Simulation summary

Calculations on BiZn6Al6Ir5O24 [P-3m1] with hybrid DFT (HSE06) yield a theoretical VBM–CBM gap of 2.11 eV.